1. NiSr₂H₆ (space group #64): r2SCAN + spin-orbit coupling spin splitting of the valence band 0.00 meV, k-linear spin-splitting coefficient of the valence band 0.00 eV Å, conduction band spin-splitting energy 0.00 meV, conduction-band spin-splitting constant α 0.00 eV Å
2. PaSbS₄ (space group #12): r2SCAN + spin-orbit coupling spin splitting of the valence band 0.00 meV, k-linear spin-splitting coefficient of the valence band 0.00 eV Å, conduction band spin-splitting energy 0.00 meV, conduction-band spin-splitting constant α 0.00 eV Å
3. TaTiScO₆ (space group #102): r2SCAN + spin-orbit coupling spin splitting of the valence band 0.00 meV, conduction band spin-splitting energy 30 meV
4. C12H12N4O2S (space group P-1): r2SCAN + spin-orbit coupling spin splitting of the valence band 0.00 meV, k-linear spin-splitting coefficient of the valence band 0.00 eV Å, conduction band spin-splitting energy 0.00 meV, conduction-band spin-splitting constant α 0.00 eV Å
5. PtLaSbO₆ (space group #149): r2SCAN + spin-orbit coupling spin splitting of the valence band 120 meV, conduction band spin-splitting energy 130 meV
6. ThK₂SeS₂ (space group #12): r2SCAN + spin-orbit coupling spin splitting of the valence band 0.00 meV, k-linear spin-splitting coefficient of the valence band 0.00 eV Å, conduction band spin-splitting energy 0.00 meV, conduction-band spin-splitting constant α 0.00 eV Å
7. Ag₂Sr₅F₁₂ (space group #12): r2SCAN + spin-orbit coupling spin splitting of the valence band 0.00 meV, k-linear spin-splitting coefficient of the valence band 0.00 eV Å, conduction band spin-splitting energy 0.00 meV, conduction-band spin-splitting constant α 0.00 eV Å
8. PtNi₂S₆ (space group #12): r2SCAN + spin-orbit coupling spin splitting of the valence band 0.00 meV, k-linear spin-splitting coefficient of the valence band 0.00 eV Å, conduction band spin-splitting energy 0.00 meV, conduction-band spin-splitting constant α 0.00 eV Å
9. BiLiGe₂O₆ (space group #15): r2SCAN + spin-orbit coupling spin splitting of the valence band 0.00 meV, k-linear spin-splitting coefficient of the valence band 0.00 eV Å, conduction band spin-splitting energy 0.00 meV, conduction-band spin-splitting constant α 0.00 eV Å
10. CuBa₂O₂I (space group #11): r2SCAN + spin-orbit coupling spin splitting of the valence band 0.00 meV, k-linear spin-splitting coefficient of the valence band 0.00 eV Å, conduction band spin-splitting energy 0.00 meV, conduction-band spin-splitting constant α 0.00 eV Å
11. PbUTe2O8 (space group P21/c): r2SCAN + spin-orbit coupling spin splitting of the valence band 0.00 meV, k-linear spin-splitting coefficient of the valence band 0.00 eV Å, conduction band spin-splitting energy 0.00 meV, conduction-band spin-splitting constant α 0.00 eV Å
12. Cu₂CsBr₃ (space group #63): r2SCAN + spin-orbit coupling spin splitting of the valence band 0.00 meV, k-linear spin-splitting coefficient of the valence band 0.00 eV Å, conduction band spin-splitting energy 0.00 meV, conduction-band spin-splitting constant α 0.00 eV Å
13. ZnLaAsSe (space group #166): r2SCAN + spin-orbit coupling spin splitting of the valence band 0.00 meV, k-linear spin-splitting coefficient of the valence band 0.00 eV Å, conduction band spin-splitting energy 0.00 meV, conduction-band spin-splitting constant α 0.00 eV Å
14. Bi₂Ba₃S₇ (space group #12): r2SCAN + spin-orbit coupling spin splitting of the valence band 0.00 meV, k-linear spin-splitting coefficient of the valence band 0.00 eV Å, conduction band spin-splitting energy 0.00 meV, conduction-band spin-splitting constant α 0.00 eV Å
15. YRaKB₆O₁₂ (space group #146): r2SCAN + spin-orbit coupling spin splitting of the valence band 28 meV, conduction band spin-splitting energy 1 meV, conduction-band spin-splitting constant α 0.06 eV Å
16. SnSrF₆ (space group #148): r2SCAN + spin-orbit coupling spin splitting of the valence band 0.00 meV, k-linear spin-splitting coefficient of the valence band 0.00 eV Å, conduction band spin-splitting energy 0.00 meV, conduction-band spin-splitting constant α 0.00 eV Å
17. BaTa₂O₁₁As₂ (space group #166): r2SCAN + spin-orbit coupling spin splitting of the valence band 0.00 meV, k-linear spin-splitting coefficient of the valence band 0.00 eV Å, conduction band spin-splitting energy 0.00 meV, conduction-band spin-splitting constant α 0.00 eV Å
18. Na₃GeSe₃ (space group #14): r2SCAN + spin-orbit coupling spin splitting of the valence band 0.00 meV, k-linear spin-splitting coefficient of the valence band 0.00 eV Å, conduction band spin-splitting energy 0.00 meV, conduction-band spin-splitting constant α 0.00 eV Å
19. CaBaAs₂ (space group #187): r2SCAN + spin-orbit coupling spin splitting of the valence band 0.00 meV, conduction band spin-splitting energy 0.00 meV
20. C₁₇H₁₂ClNO (space group #2): r2SCAN + spin-orbit coupling spin splitting of the valence band 0.00 meV, k-linear spin-splitting coefficient of the valence band 0.00 eV Å, conduction band spin-splitting energy 0.00 meV, conduction-band spin-splitting constant α 0.00 eV Å
21. Li3NbS4 (space group I-43m): r2SCAN + spin-orbit coupling spin splitting of the valence band 3 meV, conduction band spin-splitting energy 0.00 meV
22. C₂₃H₂₇N₃O₃S (space group #1): r2SCAN + spin-orbit coupling spin splitting of the valence band 0.00 meV, conduction band spin-splitting energy 0.00 meV
23. RbGeClF₂ (space group #11): r2SCAN + spin-orbit coupling spin splitting of the valence band 0.00 meV, k-linear spin-splitting coefficient of the valence band 0.00 eV Å, conduction band spin-splitting energy 0.00 meV, conduction-band spin-splitting constant α 0.00 eV Å
24. Ga₂MgBr₄ (space group #12): r2SCAN + spin-orbit coupling spin splitting of the valence band 0.00 meV, k-linear spin-splitting coefficient of the valence band 0.00 eV Å, conduction band spin-splitting energy 0.00 meV, conduction-band spin-splitting constant α 0.00 eV Å